First-principles data

B2GP-PLYP-D3(BJ)//ωB97X-D3(BJ) predicts that the gas-phase dissociation WOCl4(SMe2) → WOCl3(SMe2) + Cl (remark: not checked against measurements) has a bond cleavage energy at 0 K of 2.53 eV.

PBE0-D3(BJ)//ωB97X-D3(BJ) predicts that cleavage of the AsH–H bond in gas-phase AsH$_2$ (remark: not checked against measurements) has a bond cleavage energy at 0 K of 2.88 eV.

r2SCAN-D4//ωB97X-D3(BJ) gives the gas-phase dissociation CdCl → Cd + Cl (remark: not checked against measurements) a bond cleavage energy at 0 K of 2.12 eV.

B2GP-PLYP-D3(BJ)//ωB97X-D3(BJ) predicts that the gas-phase dissociation MeSH → CH2SH + H (parent molecule: methanethiol) (remark: not checked against measurements) has a bond cleavage energy at 0 K of 3.94 eV.

PBE0-D3(BJ)//ωB97X-D3(BJ) predicts that the gas-phase dissociation Ir(EtCp)(CO)2 → Ir(CO)2 + EtCp (remark: not checked against measurements) has a bond cleavage energy at 0 K of 4.15 eV.

ωB97M-V//ωB97X-D3(BJ) predicts that the gas-phase dissociation WO2(NH2) → WO(NH2) + O (remark: not checked against measurements) has a bond cleavage energy at 0 K of 7.39 eV.

CCSD(T)//ωB97X-D3(BJ) predicts that cleavage of the CFI–I bond in gas-phase CFI$_2$ (remark: not checked against measurements) has a bond cleavage energy at 0 K of 1.35 eV.

CCSD(T)//ωB97X-D3(BJ) gives cleavage of the VI$_2$–I bond in gas-phase VI$_3$ (remark: not checked against measurements; some of this molecule's thresholds have a large triples correction) a bond cleavage energy at 0 K of 2.11 eV.

CCSD(T)//ωB97X-D3(BJ) predicts that the gas-phase dissociation Rh(CO)(PH3) → Rh(CO) + PH3 (remark: not checked against measurements) has a bond cleavage energy at 0 K of 1.46 eV.

ωB97M-V//ωB97X-D3(BJ) gives SbO(OH)(g) dissociating to SbO(g) and OH(g) (remark: not checked against measurements) a bond cleavage energy at 0 K of 3.66 eV.

r2SCAN-D4//ωB97X-D3(BJ) gives the gas-phase dissociation AlH3(PMe3) → AlH2(PMe3) + H (remark: not checked against measurements) a bond cleavage energy at 0 K of 3.40 eV.

B2GP-PLYP-D3(BJ)//ωB97X-D3(BJ) predicts that the gas-phase dissociation CrO2(OH)2 → CrO2(OH) + OH (remark: not checked against measurements; the double hybrid and the other functionals disagree; spin-contaminated) has a bond cleavage energy at 0 K of 6.22 eV.